r²SCAN run on F6 H1 Ir1 Na2 (#12) finished: density = 4.81 g/cm³, energy above competing phases = 108 meV/atom, cohesive energy = 3.82 eV/atom
r2SCAN+rVV10 run on Ba1 Pd1 S2 (#63) finished: density = 5.05 g/cm³, energy above competing phases = 15 meV/atom, cohesive energy = 4.65 eV/atom